Simulation summary

| compound | symmetry | theory | remark | energy of mixing from Bi2O2Se and Bi2O2Te in the I4/mmm structure [meV/atom] |
|---|---|---|---|---|
| Bi8O8TeSe3 | C2/m | GGA-PBE | doubtful: it includes the strain energy of another functional's geometry | 5.591 |